First-principles data

With r2SCAN+D4, we obtain for C4H6N4O3Se2 in P-1 a calculated energy band gap of 3.4 eV.
Calculations on Y3La5Sb8 in R-3m with HSE06 yield a calculated energy band gap of 0.0 eV.
Calculations on C17H22B10 in P-1 with HSE06+D3(BJ) yield a calculated energy band gap of 2.7 eV.
With PBEsol, we obtain for BeCdPb2As4 in I-4 (-1.2% uniaxial strain along [110]) a calculated energy band gap of 0.0 eV.
Calculations on V2NiCoSb4 in P-3m1 with r²SCAN yield a calculated energy band gap of 0.0 eV.
Calculations on AuNb4 in Fmmm (+2.4% uniaxial strain along [001]) with BLYP yield a calculated energy band gap of 0.0 eV.
Calculations on BiScCaRaO6 in F-43m with RS-DDH yield a calculated energy band gap of 4.1 eV.
Calculations on ZrPbO3 in Amm2 (+1.5% shear strain between [100] and [010]) with QSGW yield a calculated energy band gap of 4.4 eV.
Calculations on Cd4Zn4Se7Te in Pmm2 with GW (G0W0@HSE06) yield a calculated energy band gap of 1.8 eV.
Calculations on Fe6Mn in C2/m (+3% uniaxial strain along [010]) with HSE06 (remark: not the ground state; doubtful: it relaxed to a cell whose proportions differ from the given one's by over 8%) yield a calculated energy band gap of 0.0 eV.
Calculations on CoMoWTi in Imm2 (+1% uniaxial strain along [010], other dimensions held) with HSE06 yield a calculated energy band gap of 0.0 eV.
With PBEsol, we obtain for HgCdOTe in P-4 (+1.5% biaxial strain in the (001) plane) a calculated energy band gap of 0.0 eV.
Calculations on Al5Ag in P4/mmm with MS2 yield a calculated energy band gap of 0.0 eV.
Calculations on Zn2HgBeSe4 in R3m (on the lattice of BeHgZn2S4) with CAM-B3LYP yield a calculated energy band gap of 4.9 eV.
Calculations on Ti3Mo5 in P4/mmm (+2.4% biaxial strain in the (110) plane, other dimensions held) with r2SCAN+SOC yield a calculated energy band gap of 0.0 eV.
With HSE06, we obtain for CsRbHgTe in P4/nmm a calculated energy band gap of 2.6 eV.